rhodium zinc boride Rh8Zn5B4 (Cmmm), r²SCAN meta-GGA geometry, axes labelled b, a, c from longest to shortest
functional: r2SCAN + spin-orbit coupling + Boltzmann transport with a constant mean free path
remark: the same calculation in r2SCAN missed its lab check; so anisotropic that a polycrystal's value can lie far from the mean
1/(e·abs(mean RH)) at 295 K: 4.23 ×10²² cm⁻³
Hall mobility per nm of mean free path at 295 K: 0.777 cm² V⁻¹ s⁻¹

lanthanum iridium boride LaIr3B2 (P6/mmm), r2SCAN-optimized geometry
functional: r2SCAN + spin-orbit coupling + Boltzmann transport with a constant mean free path
remark: the same calculation in r2SCAN missed its lab check; so anisotropic that a polycrystal's value can lie far from the mean
1/(e·abs(mean RH)) at 295 K: 1.70 ×10²² cm⁻³
Hall mobility per nm of mean free path at 295 K: 2.02 cm² V⁻¹ s⁻¹

D023 Pd3Tl, r2SCAN-optimized geometry
functional: LAK + Boltzmann transport with a constant mean free path
remark: the same calculation in r2SCAN missed its lab check
1/(e·abs(mean RH)) at 295 K: 0.553 ×10²² cm⁻³
Hall mobility per nm of mean free path at 295 K: 3.17 cm² V⁻¹ s⁻¹

lanthanum lead carbide La3PbC (Pm-3m), r2SCAN-optimized geometry
functional: HSE06 + Boltzmann transport with a constant mean free path
remark: the same calculation in r2SCAN missed its lab check
1/(e·abs(mean RH)) at 295 K: 0.760 ×10²² cm⁻³
Hall mobility per nm of mean free path at 295 K: 3.22 cm² V⁻¹ s⁻¹